Compound; Case; Functional; Mean distance from B to 3 C neighbours (for the defect's B) [Å]; Mean distance from O to 3 Si neighbours (for the defect's O) [Å]
4H-SiC; O-B pair (OC–BSi), 4H polytype, charge 0, Cs symmetry; PBEsol at r²SCAN's lattice; 1.639; 1.852